Q: What does DFT-HSE06 give for B on Si's site with added H near the interface of nitrided SiO2 on the polar faces of 4H-SiC (3.7 Å deep on the 4H-SiC side of interface 1, nitrided SiO2/Si-face 4H-SiC(0001)) (remark: one site in one model; shallow levels aren't counted)?
A: The stable net charge throughout the forbidden gap of the 4H polytype of SiC is 0.00 e.